First-principles data

Rh₂Bi₃Sb₃ in R3̄, no. 148 was studied in DFT-PBE, where its average volume per atom equals 27.5 Å3/atom.
KPbSb in P6₃/mmc, no. 194 was studied in DFT-r2SCAN, where its average volume per atom equals 32.7 Å3/atom.
Within r²SCAN+rVV10, CsHgAs in P6₃/mmc, no. 194 is found to have an average volume per atom of 34.2 Å3/atom.
Ni6AlSi2 in P-62m was studied in DFT-PBE, where its average volume per atom equals 11.3 Å3/atom.
Within r²SCAN+U, CeScPaO₆ in Imm2, no. 44 is found to have an average volume per atom of 12.4 Å3/atom.
Hf₂TcFe in Fm3̄m, no. 225 was studied in DFT-r2SCAN, where its average volume per atom equals 16.2 Å3/atom.
Pt₄AlSi in I4₁/amd, no. 141 was studied in DFT-r2SCAN, where its average volume per atom equals 15.7 Å3/atom.
Within DFT-r2SCAN, Li₂NiCrO₄ in Imma, no. 74 is found to have an average volume per atom of 8.5 Å3/atom.
Sc₂ThS₄ in C2/m, no. 12 was studied in DFT-r2SCAN, where its average volume per atom equals 22.4 Å3/atom.
Within DFT-r2SCAN, LuBiO3 in P3m1 is found to have an average volume per atom of 14.1 Å3/atom.
PbAl₂S₄ in I422, no. 97 was studied in r²SCAN+rVV10, where its average volume per atom equals 22.9 Å3/atom.
Within r²SCAN+rVV10, Nb₂AlC MAX phase is found to have an average volume per atom of 14.5 Å3/atom.